{"compound": "Al2SiO5 (amorphous)", "system": "reaction Si-O + H2O → Si-OH + H-O of one molecule with one Si-O bond, at one 1.66 Å bond picked as typical, with the attacked Si bonded to 4 O, and the leaving O to 1 Si and 2 Al at angles of 106° and 116° to the bond", "method": "transition-state theory on r2SCAN+rVV10", "remark": "not checked against measurements; a learned potential made the glass; other bonds change too; the search is unsure in glasses with a metal; the highest of 2 saddles; rough, as the saddle's unstable mode wasn't resolved; the attacked bond doesn't fully break; a higher saddle may lie on the way; no tunnelling or back reaction", "log₁₀ of the pseudo-first-order rate constant per bond in s⁻¹, in equilibrium with gas at 1 bar and 400 °C": -4.6, "log₁₀ of the pseudo-first-order rate constant per bond in s⁻¹, in equilibrium with gas at 1 bar and 900 °C": -0.5}
{"compound": "otherwise Cl-passivated Si(001)-2×1 surface with rebonded SB steps", "system": "reaction Br* + H* → HBr(g) (recombinative desorption) at two neighbouring rebonded atoms at a step's foot (Si-Br and Ge-H), 4.73 nm² cell", "method": "HSE06-D3(BJ)//r2SCAN+rVV10 with a ωB97M-V cluster correction", "remark": "r2SCAN+rVV10 missed its lab check on barriers; the saddle may be that of another motion", "Ea [eV]": 2.41, "reverse activation energy from the adsorbed products [eV]": 0.07}
{"compound": "single N_Al defect in the first atomic layer of Al3Sc(111) (Al/Sc termination)", "system": "N relaxes off the site", "method": "RPBE on rescaled rev-vdW-DF2 geometries", "remark": "the same calculation in rev-vdW-DF2 missed its lab check on pure metals", "E_subst for N replacing Al, with μ(N) = E(NH3, gas) − (3/2)E(H2, gas) and μ(Al) = E(solid Al) per atom [eV]": 0.83, "ΔE_seg (this site minus the equivalent site at 4.9 Å depth) [eV]": -0.47}
{"compound": "reaction Rh(acac)(CO)2* → Rh(CO)2* + acac* on Rh(111) precovered with 5.1 H per nm²", "system": "1.57 nm² cell, acac: acetylacetonate", "method": "optB88-vdW//rev-vdW-DF2", "remark": "the same calculation in rev-vdW-DF2 missed its lab check on clean surfaces' barriers; DFT didn't follow the whole path", "activation energy from the adsorbed reactant [eV]": 1.08, "transition-state level on the energy profile, with the gas-phase reactant as zero [eV]": -2.14, "transition-state energy relative to that on the clean surface, both referenced to the gas phase [eV]": 0.15}